{"compound": "La4SiGe3", "space_group": "Cm", "method": "SevenNet-l3i5 (machine-learned potential)", "formation energy [eV atom⁻¹]": -0.8}
{"compound": "NaBeP (sodium beryllium phosphide)", "space_group": "#194", "method": "MACE-MPA-0 (machine-learned potential)", "formation energy [eV atom⁻¹]": -0.5}
{"compound": "SrPdSi2 (strontium palladium silicide)", "space_group": "#63", "method": "MS1", "remark": "doubtful: it includes the strain energy of another functional's geometry", "formation energy [eV atom⁻¹]": -0.5}
{"compound": "NbCo4Ge3 (niobium cobalt germanide)", "space_group": "#139", "method": "PET-OMat-S (machine-learned potential)", "formation energy [eV atom⁻¹]": -0.1}